First-principles data

According to PBEsol, neutral N at an interstitial site in Pd2PuSi2 (Fmmm, No. 69) (30-atom simulation cell) has a maximum atomic displacement in the host lattice of 0.469 Å.
According to r²SCAN, a neutral In vacancy (site 6 of 6) in Al2In6N5P3 (Cm, No. 8) (32-atom simulation cell) has a maximum atomic displacement in the host lattice of 0.362 Å.
According to PBEsol, neutral interstitial Ni in NbNiGe2 (P4/nmm, No. 129) (32-atom simulation cell) has a maximum atomic displacement in the host lattice of 0.251 Å.
According to r²SCAN, neutral N at an interstitial site in Ga3Au4La2Si (P-4m2, No. 115) (30-atom simulation cell) has a maximum atomic displacement in the host lattice of 0.368 Å.